*CH₃CHCHC(CH₃)O → *CH₃CCHC(CH₃)O + *H on the Al/Ir-terminated IrAl(110) facet was studied in rev-vdW-DF2, where its length of the breaking C-H bond in the transition state equals 1.61 Å, its imaginary frequency of the transition state (magnitude, rigid slab) equals 841 1/cm, its net Bader charge of the adsorbate at the transition state equals -1.06 e and its zero-point energy correction to the forward activation energy equals -0.18 eV.
Within optB88-vdW//rev-vdW-DF2, the dissociation of Mo((CH₃)₃CNH₂)(NH)* into Mo(NH)* and (CH₃)₃CNH₂* on Mo/N-terminated β-Mo₂N(001) (remark: this method puts whole depositions too far uphill; the program warned about an electronic state) is found to have a ΔE of reaction with adsorbates at infinite separation of 0.21 eV.
Within ωB97M-V/SMD//B3LYP-D4, the third transition state in the aqueous cleavage of the Si-O bond of SiF3-OPO(OH)2 (a cluster model of phosphosilicate glass) by F⁻ (3 further explicit waters, etchant at 1 mol/L, associative path; at this point: Si-F forms and H transfer) is found to have a Si-O WBO (bond to leaving group) of 0.52, an IAO atomic charge at the Si centre of 1.98 e, an IAO-derived partial atomic charge on the O being displaced of -0.98 e and a Wiberg bond index of the forming Si–F bond of 0.17.
Within transition-state theory on HSE06-D3(BJ)//r2SCAN+rVV10, the reaction N-H* + MoCl5 → N-MoCl4* + HCl at a full inhibitor layer of hexafluoroacetylacetone (enol) (bound by Hhfac + NH2* → C5HO2F6* + NH3; 1.7 per nm²), less one molecule per cell, on NH₂/NH-terminated amorphous Si₃N₄ (4.3 NH₂/nm², 4.3 NH/nm²) (1.16 nm² slab cell, gas phase at 10 Pa) (remark: not checked against measurements; its edge-sharing tetrahedra may be unusually reactive; one patch of a glass that a learned potential made; the slab has a lower form; with estimated vibrations) is found to have a log10 of the net rate per site in s⁻¹ at 250 °C, for this reaction in the absence of competing ones of 1.0, a log10 of the net rate per site in s⁻¹ at 400 °C, for this reaction in the absence of competing ones of 0.9 and a log10 of the net rate per site in s⁻¹ at 550 °C, for this reaction in the absence of competing ones of 0.6.
An O atom (bonded to O, and to Ir of the surface; one of 2 alike) of intact adsorbed O3 on bare (111)-oriented iridium surface (at a coverage of 0.98/nm²) was studied in r2SCAN on r2SCAN+rVV10 geometries (remark: at best metastable, as a reacted form is lower), where its Bader effective charge of oxygen in the ground state equals -0.38 e, its Bader atomic charge q(O) in the core-hole final state, hole charge counted equals -0.30 e and its Bader electron gain ΔN of the adsorbate in response to core ionization (overestimates the transferred charge) equals 0.79.
the gas-phase dissociative ionization e⁻ + Rh(EtCp)(CO)2 → Rh(EtCp)(CO) + CO⁺ + 2 e⁻ was studied in PBE0-D3(BJ)//ωB97X-D3(BJ) (remark: not checked against measurements; a ground state's spin is unsure), where its thermodynamic threshold (T = 0 K) equals 16.38 eV.
the [1-10]-axis Σ11 (332) symmetric tilt CSL boundary with chlorine solute atoms in body-centred cubic molybdenum (interstitial segregant, 1.07 atoms/nm² of boundary) was studied in DFT (r2SCAN), where its d_min(Cl-Mo) equals 2.29 Å, its q_Bader(Cl solute) equals -0.94 e and its segregation-induced normal expansion of the grain boundary, relative to the undecorated boundary equals 0.11 Å.
Within ωB97M-V with measured sublimation enthalpies, the reaction CoCl2(g) → Co(s) + Cl2(g) (remark: this method missed its lab check) is found to have a ΔH_298K for the reaction of 0.98 eV.